First-principles data

Fe3Ni2(100) (No. 53), 8.0 Å thick layer
functional: r²SCAN+rVV10
DOS within ~0.2 eV of EF: 0.875 states/eV per atom
spin polarization P close to the Fermi level: -68.37 %
maximum site-projected spin moment: 3.052 μ_B

TaIr3(0001) (No. 166), 4.5 Å thick layer
functional: HSE12s
DOS within ~0.2 eV of EF: 0.835 states/eV per atom

AlTe (No. 225)
functional: HSE06
DOS within ~0.4 eV of EF: 0.309 states/eV per atom

Cd2HgO3(010) (No. 44), 21.7 Å thick layer
functional: r²SCAN
ionisation energy: 5.76 eV

Mn4CuAl5 (No. 123), neutral manganese-site vacancy (V_Mn) (site 2 of 2), periodic cell with 40 atoms
functional: r²SCAN
average displacement of first-nearest-neighbor atoms away from the defect site: -0.007 Å
maximum host-atom displacement: 0.051 Å

LaSc2Ga4 (Immm), (100) surface, 8.1 Å film
functional: PBEsol
surface energy: 1.40 J m-2

Ag4SiO4 (P42/n), (001) surface, 4.6 Å film
functional: PBEsol
ionisation energy: 6.04 eV

Sc3SnO(100) (No. 127), 12.3 Å thick layer
functional: r²SCAN
surface energy: 1.30 J m-2

YScO3(10-11) (No. 148), 4.5 Å thick layer
functional: HSE03+SOC
calculated minimum vertical band gap: 3.810 eV

PdSeI2(100) (No. 2), 12.3 Å thick layer
functional: PBEsol
avg. NN distance rNN: 2.537 Å
separation of the film's two opposite outermost atomic planes: 10.29 Å
minimum interatomic distance: 2.374 Å

MgSc2MnO6(11-20) (No. 148), 7.9 Å thick layer
functional: r²SCAN+rVV10
ionisation energy: 5.94 eV

La3Cu(110) (No. 123), 5.1 Å thick layer
functional: HSE06
remark: doubtful: it includes the strain energy of another functional's geometry
surface energy: 0.67 J m-2

Ca3Ni4In4(001) (No. 217), 7.7 Å thick layer
functional: PET-OMat-S (machine-learned potential)
surface energy: 1.01 J m-2

Fe4RhPt (No. 216)
functional: vdW-DF-cx
DOS within ~0.4 eV of EF: 1.128 states/eV per atom
spin polarization P close to the Fermi level: 21.57 %
maximum site-projected spin moment: 2.333 μ_B

Sc2TeSe (P63/mmc), (11-20) surface, 3.9 Å film
functional: r²SCAN
DOS within ~0.4 eV of EF: 0.752 states/eV per atom

RhCo5Ni2 (Pmmn), (100) surface, 6.0 Å film
functional: HSE06
remark: doubtful: the cells may be in different spin or electronic states, so their differences needn't come from the stated change
magnetic moment: 1.55 μB per atom

MgScZr (P4/nmm)
functional: r²SCAN
lattice parameter a: 3.236 Å
cell length c: 13.41 Å
crystal density: 3.796 g/cc
avg. NN distance rNN: 3.153 Å
minimum interatomic distance: 3.116 Å

Cd3HgS2Te2 (P3m1), (11-20) surface, 6.5 Å film
functional: HSE06
calculated minimum vertical band gap: 2.324 eV

In2SeS (P63mc), neutral Se vacancy (site 1 of 2), 48-atom cell, from the pure elements
functional: PET-OMat-S+D3(BJ) (machine-learned potential)
defect formation enthalpy ΔHf: 2.14 eV

Zn2ZrTi2SnO10 (No. 8)
functional: HSE06
calculated VBM–CBM gap: 4.42 eV

Ba3Ti2O6 (No. 139)
functional: r²SCAN
volume: 15.7 Å³/atom

CsMnCl3 (Pm-3m), Fe substituting for Mn, 1 in 8
functional: r²SCAN
net magnetic moment of the simulation cell (spin only): 1 μ_B
maximum site-projected spin moment: 4.533 μ_B

RbInP (C2/m), neutral P vacancy, 36-atom cell, from the pure elements
functional: PBEsol
defect formation enthalpy ΔHf: 1.82 eV

MnFeSn4 (I422), (100) surface, 12.9 Å film
functional: HISS
remark: doubtful
vacuum work function: 4.42 eV

Y6Rh5Ga (Immm), (001) surface, 7.2 Å film
functional: r²SCAN+rVV10
surface energy: 1.54 J m-2

HfZr12Al3 (No. 123), neutral aluminum-site vacancy (V_Al) (site 2 of 2), 32-atom cell, chemical potentials of the pure elements
functional: HSE06
remark: doubtful: it includes the strain energy of another functional's geometry
defect formation enthalpy ΔHf: 3.83 eV

CoRuP2 (No. 11), neutral phosphorus-on-ruthenium antisite (P_Ru), periodic cell with 32 atoms
functional: r²SCAN
remark: doubtful: the result may have an error that comes from the set-up or the analysis
average displacement of first-nearest-neighbor atoms away from the defect site: 0.018 Å

TaNi14Ga (P4/mmm), Pd substituting for Ni (site 1 of 5), 1 in 28
functional: r²SCAN+rVV10
DOS within ~0.4 eV of EF: 0.991 states/eV per atom
spin polarization P close to the Fermi level: -61.63 %
net magnetic moment of the simulation cell (spin only): 12.4 μ_B
maximum site-projected spin moment: 0.948 μ_B

BeZnS2(010) (No. 31), 14.5 Å thick layer
functional: WC
remark: doubtful: it includes the strain energy of another functional's geometry
surface energy: 0.59 J m-2

Zr2Se3 (No. 148)
functional: r²SCAN
volume: 23.7 Å³/atom

NiCu3Al (R3m), (11-20) surface, 5.2 Å film
functional: EAM (force field)
surface energy: 1.62 J m-2

AuCuSnBi (P3m1), (11-20) surface, 8.7 Å film
functional: PBEsol
DOS within ~0.2 eV of EF: 0.454 states/eV per atom